First-principles data

In2PaNbO8 (#65) by r2SCAN + SOC => magnitude of the valence-band spin splitting 0.00 meV, valence-band spin-splitting strength αv 0.00 eV Å, conduction-band spin splitting 0.00 meV, conduction-band spin-splitting constant α 0.00 eV Å
BaBiGaO4 (P21/m) by r2SCAN + SOC => magnitude of the valence-band spin splitting 0.00 meV, valence-band spin-splitting strength αv 0.00 eV Å, conduction-band spin splitting 0.00 meV, conduction-band spin-splitting constant α 0.00 eV Å
Rb4CaBr6 (#167) by r2SCAN + SOC => magnitude of the valence-band spin splitting 0.00 meV, valence-band spin-splitting strength αv 0.00 eV Å, conduction-band spin splitting 0.00 meV, conduction-band spin-splitting constant α 0.00 eV Å
CsNaAg2Cl4 (I222) by r2SCAN + SOC => magnitude of the valence-band spin splitting 0.00 meV, valence-band spin-splitting strength αv 0.07 eV Å, conduction-band spin splitting 0.00 meV